First-principles data

compound	space group	functional	result
monoclinic NH4C2HO4	P21/c, monoclinic	r2SCAN+rVV10	mean Bader charge (C) 1.74 e; mean Bader charge (H) 0.54 e; mean Bader charge (O) -1.25 e; mean Bader charge (N) -1.18 e
tetragonal CaPd9Bi2	P4/mmm, tetragonal	r²SCAN	mean Bader charge (Ca) 1.33 e; mean Bader charge (Pd) -0.31 e; mean Bader charge (Bi) 0.72 e
monoclinic NiCu8Au2	C2/m, monoclinic	r²SCAN	mean Bader charge (Ni) -0.08 e; mean Bader charge (Cu) 0.13 e; mean Bader charge (Au) -0.47 e
rhombohedral La6O8Se	R-3, rhombohedral	r²SCAN	mean Bader charge (La) 2.06 e; mean Bader charge (O) -1.39 e; mean Bader charge (Se) -1.28 e
GeWO4	C2/c	r2SCAN+U	mean Bader charge (Ge) 1.50 e; mean Bader charge (W) 3.11 e; mean Bader charge (O) -1.15 e
YBi3Ti3O12	Pc	r²SCAN	mean Bader charge (Y) 2.25 e; mean Bader charge (Bi) 1.99 e; mean Bader charge (Ti) 2.30 e; mean Bader charge (O) -1.26 e
hexagonal LaMgAl4	P6/mmm, hexagonal	r²SCAN	mean Bader charge (La) 1.25 e; mean Bader charge (Mg) 1.52 e; mean Bader charge (Al) -0.69 e
LiW6CCl18	P1	r2SCAN+U	mean Bader charge (Li) 0.93 e; mean Bader charge (W) 1.81 e; mean Bader charge (C) -1.60 e; mean Bader charge (Cl) -0.57 e
monoclinic La4In5Ge2	P2/m, monoclinic	r²SCAN	mean Bader charge (La) 1.38 e; mean Bader charge (In) -0.66 e; mean Bader charge (Ge) -1.10 e
monoclinic C13H13NO2	Cc, monoclinic	r2SCAN+rVV10	mean Bader charge (C) 0.21 e; mean Bader charge (H) 0.06 e; mean Bader charge (O) -1.12 e; mean Bader charge (N) -1.25 e
rhombohedral thallium arsenic selenide (Tl3AsSe3)	R3m, rhombohedral	r2SCAN+rVV10	mean Bader charge (Tl) 0.51 e; mean Bader charge (As) 0.46 e; mean Bader charge (Se) -0.66 e
CaNi3PtB	P6/mmm	r²SCAN	mean Bader charge (Ca) 1.37 e; mean Bader charge (Ni) -0.10 e; mean Bader charge (Pt) -0.80 e; mean Bader charge (B) -0.28 e